Calculated properties

## barium calcium selenide BaCa3Se4 [No. 123], external pressure of 6 GPa
r²SCAN results
atomic volume: 26 Å³/atom

## V3B2 [P4/mbm]
r2SCAN+SOC results
formation energy: -0.8 eV/atom
experimental value: formation enthalpy = -72.6 kcal/mol (298 K)

## yttrium manganese tin silicide YMn2SnSi [No. 63]
r²SCAN results
formation energy: -0.5 eV/atom

## intermetallic TiIr [No. 65]
MACE-MPA-0 (machine-learned potential) results
compression modulus: 218 GPa

## intermetallic Ag2In [No. 63], +1.5% equibiaxial strain in (001)
SevenNet-0 (machine-learned potential) results
atomic volume: 20 Å³/atom

## potassium aluminum hydride K2AlH5 [No. 123]
PET-MAD-S 1.6+D3(BJ) (machine-learned potential) results
remark: without LO-TO splitting
maximum zone-center phonon frequency (no LO-TO splitting): 1552 cm^-1

## sodium aluminum selenide NaAlSe2 [No. 166]
LC-ωPBE results
computed direct band gap: 7.808 eV

## Ti2ZrS4Se2 [No. 156]
rVV10 results
remark: without LO-TO splitting
maximum zone-center phonon frequency (no LO-TO splitting): 339 cm^-1

## Cu2YGaSe4 [I-42m], on the lattice of Cu2InGaSe4
MS2 results
computed direct band gap: 1.231 eV

## Pd3Cu [P63/mmc]
PET-MAD-S 1.6 (machine-learned potential) results
atomic volume: 14 Å³/atom

## Ta4Nb2C3 [P31m]
SevenNet-l3i5 (machine-learned potential) results
wavenumber of the lowest-lying optical phonon at the Brillouin zone centre (negative if imaginary): 127.6 cm^-1

## cubic Hf3N4
r2SCAN+D3(BJ) results
ε_∞ (isotropic average): 10.12
n_avg (long-wavelength limit, mean over directions): 3.182
birefringence (n_e − n_o): 0.000